First-principles data

1. LiLaSiS4 in Ama2, wavelength: 2090: crystal optics for second-harmonic generation (r²SCAN+rVV10's bands, shifted to HSE06's gap) walk-off of the best phase-matched direction at 2090 nm 1.8 degrees, birefringence at 2090 nm 0.075, shortest phase-matched harmonic 558 nm